DFT results

Crystal & Symmetry & Theory & Result \\
\hline
BaZn2AgGa & #107 & AM05 & density of states N(E) averaged over approximately EF ± 0.4 eV 0.530 states/eV per atom; alloy formation enthalpy from the I4mm parent compounds BaZn3Ga and BaAg3Ga -7.272 meV/atom \\
Ga2AlNAs2 & Cm & PBEsol+D3(BJ) & density of states N(E) averaged over approximately EF ± 0.4 eV 0.043 states/eV per atom \\